Q: What does r²SCAN+rVV10 give for rock-salt BiY?
A: The mean atomic volume is 31.1 Å3/atom.

Q: What does r²SCAN give for Cd3NaRb4F12 (Im-3m)?
A: The computed bandgap energy is 0.00 eV.

Q: What does r²SCAN+rVV10 give for SnUTe4 (Cmc21)?
A: The principal EFG component Vzz at the Sn site is 6.06 ×10²¹ V/m² and the η of the EFG at Sn is 0.69.

Task: estimate the r²SCAN+rVV10 result for Ca12P6N (R-3).
Answer: average Bader volume of Ca 16.3 Å³, average Bader volume of P 47.0 Å³ and average Bader volume of N 27.7 Å³

Task: estimate the r²SCAN+rVV10 shifted to the HSE06 gap result for LiNa2RbCl4 (Cmcm).
Answer: long-wavelength index of refraction 1.59, ion-clamped dielectric constant 2.52, 589 nm refractive index 1.60, birefringence Δn at long wavelengths 0.005, optical birefringence at 589 nm 0.005 and Vd 51

Task: estimate the r²SCAN result for In3Pd6Mg (P21/m).
Answer: electronic density of states at the Fermi level N(EF) 0.33 per eV per atom

Q: What does r²SCAN give for IrZr (P21/m)?
A: The interband imaginary permittivity ε″ at 0.5 eV is 29, the interband imaginary permittivity ε″ at 0.75 eV is 41, the interband imaginary permittivity ε″ at 1 eV is 40, the interband imaginary permittivity ε″ at 1.25 eV is 28, the interband imaginary permittivity ε″ at 1.5 eV is 24 and the interband imaginary permittivity ε″ at 2 eV is 22.

Q: What does r²SCAN give for Li4Ta3NbO12 (R3)?
A: The elastic stiffness C11 is 232 GPa, the elastic stiffness C12 is 56.8 GPa, the elastic stiffness C13 is 80.4 GPa, the elastic stiffness C33 is 273 GPa, the elastic stiffness C44 is 84.6 GPa and the elastic stiffness C14 is 1.4 GPa.

Task: estimate the r²SCAN+U result for EuCu(CO3)2 (C2/c).
Answer: product of resistivity and electron mean free path along the least favourable axis 264 ×10⁻¹⁶ Ω m² and degree of spin polarization of the current 100 %

Q: What does r²SCAN shifted to the HSE06 gap give for PdAgCaF6 (C2/c)?
A: The refractive index for 589 nm light polarised at an angle of 13° to the a-axis is 2.36, the n (λ = 589 nm, E at 13° to c) is 2.38 and the refractive index nb at 589 nm is 2.66.

Task: estimate the r²SCAN+rVV10 result for Ba6P2I3Cl (C2/m).
Answer: computed band-gap energy (incl. SOC) 0.00 eV

Q: What does HSE give for MnRbSe2 (I-4m2)?
A: The computed energy gap for one spin direction is 3.42 eV.

Task: estimate the r²SCAN+rVV10 result for Ca2SI2 (R-3m).
Answer: conduction-band effective mass parallel to the ab plane 0.56 m_e and c-axis electron effective mass 7.8 m_e

Task: estimate the r²SCAN result for Nb4NiSe8 (P63/mmc).
Answer: average net Bader charge per Ni atom 0.66 e, average net Bader charge per Nb atom 1.43 e and average net Bader charge per Se atom -0.80 e

Q: What does r²SCAN give for AuPt2Ge4 (C2/m)?
A: The Ge 4p orbital occupancy per atom is 2.6 and the occupied Ge 4p band centre relative to EF is -4.07 eV.

Q: What does r²SCAN+rVV10 give for RbFeTe2 (C2/c)?
A: The magnetic moment per atom is 0.00 Bohr magnetons per atom.